DFT results

GeMg2O8Si2 (C2/m, monoclinic), (0 0 1) face, 7.6 Å thick layer
functional: optB88-vdW
VBM depth below vacuum: 7.0 eV

CrFrSe2 (R3m, rhombohedral), (11-20) face, 7.7 Å thick layer
functional: revTPSS
VBM depth below vacuum: 2.2 eV

N3NbSr2 (C2/c, monoclinic), (0 0 1) face, 12.5 Å thick layer
functional: TASK
VBM depth below vacuum: 3.7 eV

PoGa2Se4 (I4/m), (101) surface, 9.7 Å film
functional: GGA-PBEsol
VBM depth below vacuum: 5.5 eV

Al3LaO6 (C2/c, monoclinic), (0 0 1) face, 8.2 Å thick layer
functional: r²SCAN
VBM depth below vacuum: 6.1 eV

Mg2Pb2S5Sn (R3m, rhombohedral), (11-20) face, 3.9 Å thick layer
functional: vdW-DF2
VBM depth below vacuum: 5.5 eV

AgF2H (R-3m), (11-20) surface, 5.5 Å film
functional: GGA-PBEsol
VBM depth below vacuum: 5.9 eV

BeS2Zn (Cm, monoclinic), (0 1 0) face, 9.0 Å thick layer
functional: HISS
VBM depth below vacuum: 7.3 eV

SiSSe (P21/c), sheet, 1 layer
functional: rVV10
VBM depth below vacuum: 6.2 eV

CuO2Rb (C2/c, monoclinic), (1 0 0) face, 15.9 Å thick layer
functional: r²SCAN
VBM depth below vacuum: 5.0 eV

CdHg2SeTe2 (Cmc21, orthorhombic), (0 1 0) face, 3.9 Å thick layer
functional: HSE12s
VBM depth below vacuum: 5.7 eV

CsSnSb (C2/m), (010) surface, 8.9 Å film
functional: r²SCAN
VBM depth below vacuum: 3.6 eV

In2V2O7 (C2/m), (110) surface, 10.3 Å film
functional: GGA-PBEsol
VBM depth below vacuum: 5.6 eV

Ca4O5Sr (C2/m, monoclinic), (0 1 0) face, 5.1 Å thick layer
functional: GGA-PBEsol
VBM depth below vacuum: 3.2 eV

double perovskite Ca2O6SbSc, (0 1 0) face, 5.6 Å thick layer
functional: GGA-PBEsol
VBM depth below vacuum: 5.6 eV

HfO3Pb (R-3, rhombohedral), (11-20) face, 5.6 Å thick layer
functional: HSE06
VBM depth below vacuum: 6.1 eV

Li2AcBS4 (I-42m), (100) surface, 12.6 Å film
functional: r²SCAN+D3(BJ)-ATM
VBM depth below vacuum: 6.2 eV

AgSnTe3Y (P21/m, monoclinic), (0 1 0) face, 8.5 Å thick layer
functional: r²SCAN
VBM depth below vacuum: 5.4 eV

GaInSe3 (Cc, monoclinic), (0 1 0) face, 17.9 Å thick layer
functional: r²SCAN
VBM depth below vacuum: 6.1 eV

Al2AsP (I-42d, tetragonal), (1 1 0) face, 9.8 Å thick layer
functional: r²SCAN
VBM depth below vacuum: 5.8 eV

TeZn (P42/mnm, tetragonal), (1 0 0) face, 7.4 Å thick layer
functional: GGA-PBEsol
VBM depth below vacuum: 5.1 eV
measured: TeZn (F-43m): ionisation energy 5.79 eV

CdO6SnW (P42nm, tetragonal), (1 0 0) face, 7.3 Å thick layer
functional: r²SCAN+rVV10
VBM depth below vacuum: 7.7 eV

scheelite O4RbRe, (0 0 1) face, 13.0 Å thick layer
functional: AM05
VBM depth below vacuum: 7.3 eV

GeMgSr (Pnma, orthorhombic), (1 0 0) face, 7.8 Å thick layer
functional: HSE06
VBM depth below vacuum: 3.5 eV